Calculated properties

- palladium aluminate (P2_1/c): r2SCAN+rVV10 density 5.47 g/cm³, energy above competing phases 60 meV/atom, cohesive energy 5.85 eV/atom, states at Fermi level 0.03 per eV per atom
- SrTiTeO5 (C2/c): DFT-r2SCAN density 4.87 g/cm³, cohesive energy 5.24 eV/atom
- Sr2FeAuS4 (P-1): DFT-r2SCAN net magnetic moment 0.00 μB/atom
- Mn3Cu4Si (P-6m2), (11-20) slab: DFT-r2SCAN work function 3.86 eV
- La3TiP5 (P6_3/mcm): DFT-r2SCAN shear modulus 45 GPa, Young's modulus 113 GPa
- TiV5GaSb (Pmm2): DFT-r2SCAN density 6.85 g/cm³, energy above competing phases 76 meV/atom, cohesive energy 4.42 eV/atom, states at Fermi level 0.93 per eV per atom
- AgC2Sb (Cc): r2SCAN+rVV10 formation energy 0.06 eV/atom
- CBi (P-3): r2SCAN+rVV10 net magnetic moment 0.00 μB/atom
- Ag2BeF6 (P2/c): DFT-r2SCAN formation energy -1.98 eV/atom
- WReCo2 (Amm2): DFT-r2SCAN largest atomic moment 1.51 μB, magnetisation 0.00 T, size of the spin polarisation at Fermi level 0.00 %, lead of parallel spins over the best other order -14 meV per magnetic atom
- Co2ZrSe3 (C2/m): r2SCAN+rVV10 formation energy -0.82 eV/atom
- NbV2Ga (Fm-3m): DFT-r2SCAN computed least direct gap 0.65 eV, computed band gap with spin-orbit coupling 0.64 eV